Simulation summary

Q: What does r²SCAN on r²SCAN+rVV10 geometries give for the 2H polytype of MoSe₂ (P63/mmc) with vanadium replacing 12.5% of the molybdenum (2.0×10²¹ dopant atoms per cm³) (layered bulk, neutral dopants in a periodic supercell, undoped r2SCAN+rVV10 lattice parameters, without SOC) (remark: the same calculation in HSE06 missed its lab check)?
A: The m_opt (pristine host, rigid-band model, equal hole density) is 1.05 m_0 and the bare plasma frequency ωp of the pristine host under rigid-band p-type doping to the same carrier density is 1.63 eV.

Q: What does DFT-r2SCAN give for Si₃Ge (P-4m2) doped with bismuth to 7.5×10²⁰ cm⁻³ (6.25% of the germanium sites) (ordered alloy, neutral dopants in a periodic supercell, undoped r2SCAN lattice parameters, without SOC) (remark: the same calculation in HSE06 missed its lab check)?
A: The optical effective mass of the undoped host in the rigid-band approximation at the same electron concentration is 0.444 m_0 and the unscreened intraband plasma energy ħω_p of the dopant-free host with the Fermi level rigidly shifted to the same electron density is 1.53 eV.

Task: estimate the LAK on r²SCAN geometries result for SiGe (space group F-43m) doped with 7.3×10²⁰ cm⁻³ In occupying 3.12% of the Ge sublattice (ordered alloy, neutral dopants in a periodic supercell, undoped r2SCAN lattice parameters, without SOC) (remark: the same calculation in HSE06 missed its lab check).
Answer: m_opt (pristine host, rigid-band model, equal hole density) 0.334 m_0 and bare plasma frequency ωp of the pristine host under rigid-band p-type doping to the same carrier density 1.74 eV

Task: estimate the LAK on r²SCAN+rVV10 geometries result for 2H-WS₂ (P63/mmc) substitutionally doped with arsenic to 3.7×10²⁰ cm⁻³ (1% of the sulfur sites) (layered bulk, neutral dopants in a periodic supercell, undoped r2SCAN+rVV10 lattice parameters, without SOC) (remark: the same calculation in HSE06 missed its lab check).
Answer: m_opt (pristine host, rigid-band model, equal hole density) 0.692 m_0 and bare plasma frequency ωp of the pristine host under rigid-band p-type doping to the same carrier density 0.856 eV

Q: What does LAK on r²SCAN geometries give for Te-doped 3C-SiC (F-43m) with 3.7% of the Si sites substituted (1.8×10²¹ cm⁻³) (neutral impurities periodically arranged on sites of -43m symmetry, undoped crystal's r2SCAN cell dimensions, no spin-orbit interaction) (remark: the same calculation in HSE06 missed its lab check; another form is close in energy, and other methods may prefer it)?
A: The optical effective mass of the undoped host in the rigid-band approximation at the same electron concentration is 0.430 m_0 and the unscreened intraband plasma energy ħω_p of the dopant-free host with the Fermi level rigidly shifted to the same electron density is 3.39 eV.

Task: estimate the LAK on r²SCAN geometries result for Si₃Ge (space group P-4m2) with 4.17% of the Si atoms replaced by Sb (1.5×10²¹ cm⁻³) (ordered alloy, periodic array of neutral dopants, site beside 2 Si and 2 Ge, at the undoped r2SCAN lattice, site symmetry mm2, no spin-orbit coupling) (remark: the same calculation in HSE06 missed its lab check; another form is close in energy, and other methods may prefer it; the sampled k-points may miss some valleys).
Answer: electron effective mass from the plasma frequency (undoped host in jellium, same n) 0.473 m_0 and unscreened plasma frequency of the undoped host with the same number of electrons in a jellium background 2.10 eV

Q: What does TASK on r²SCAN geometries give for As-doped 3C-SiC (F-43m) with 3.7% of the Si sites substituted (1.8×10²¹ cm⁻³) (periodic neutral impurities, r2SCAN lattice of the undoped host, spin-orbit coupling neglected) (remark: the same calculation in HSE06 missed its lab check)?
A: The optical effective mass of the undoped host in the rigid-band approximation at the same electron concentration is 0.356 m_0 and the unscreened intraband plasma energy ħω_p of the dopant-free host with the Fermi level rigidly shifted to the same electron density is 2.63 eV.

Q: What does TASK on r²SCAN geometries give for Al-doped 3C-SiC (F-43m) with 6.25% of the Si sites substituted (3.0×10²¹ cm⁻³) (periodic neutral impurities, r2SCAN lattice of the undoped host, spin-orbit coupling neglected) (remark: the same calculation in HSE06 missed its lab check)?
A: The m_opt (pristine host, rigid-band model, equal hole density) is 0.698 m_0 and the bare plasma frequency ωp of the pristine host under rigid-band p-type doping to the same carrier density is 2.44 eV.

Q: What does TASK on r²SCAN geometries give for heavily phosphorus-doped Si₃Ge (P-4m2, doping concentration 3.8 × 10²⁰ cm⁻³, 3.12% of the Ge sublattice) (ordered alloy, neutral dopants in a periodic supercell, undoped r2SCAN lattice parameters, without SOC) (remark: the same calculation in HSE06 missed its lab check; the sampled k-points may miss some valleys)?
A: The electron effective mass from the plasma frequency (undoped host in jellium, same n) is 0.431 m_0 and the unscreened plasma frequency of the undoped host with the same number of electrons in a jellium background is 1.10 eV.

Task: estimate the TASK on r²SCAN geometries result for Si3Ge (P-4m2) with P on 12.5% of the Ge sites (1.5×10²¹ cm⁻³) (ordered alloy, periodic array of neutral dopants, at the undoped r2SCAN lattice, no spin-orbit coupling) (remark: the same calculation in HSE06 missed its lab check).
Answer: optical effective mass of the undoped host in the rigid-band approximation at the same electron concentration 0.453 m_0 and unscreened intraband plasma energy ħω_p of the dopant-free host with the Fermi level rigidly shifted to the same electron density 2.14 eV

Q: What does HSE06 on r²SCAN geometries give for 4H-SiC:As (P63mc, [As] = 1.0×10²¹ cm⁻³, 2.08% of C sites) (periodically repeated neutral dopants, h site coordinated by 4 Si, r2SCAN lattice constants of the pristine host, site symmetry 3m, no SOC) (remark: this method missed its lab check; another form is close in energy, and other methods may prefer it)?
A: The optical effective mass of the undoped host in the rigid-band approximation at the same electron concentration is 0.421 m_0 and the unscreened intraband plasma energy ħω_p of the dopant-free host with the Fermi level rigidly shifted to the same electron density is 1.82 eV.

Task: estimate the TASK on r²SCAN geometries result for Si (Fd-3m) with Sb on 1.85% of the Si sites (9.2×10²⁰ cm⁻³) (periodic array of neutral dopants, at the undoped r2SCAN lattice, no spin-orbit coupling) (remark: the same calculation in HSE06 missed its lab check).
Answer: optical effective mass of the undoped host in the rigid-band approximation at the same electron concentration 0.353 m_0 and unscreened intraband plasma energy ħω_p of the dopant-free host with the Fermi level rigidly shifted to the same electron density 1.89 eV